Calculations on Mn5Pd4Ga3 (space group P4/mmm) with r2SCAN yield an average volume per atom of 14.4 A^3/atom.
With diffusion Monte Carlo on cohesion (with LDA's fixed nodes, against r2SCAN), we obtain for BaTe3 (space group P-421m) a DMC correction to E_coh of 0.07 eV/atom.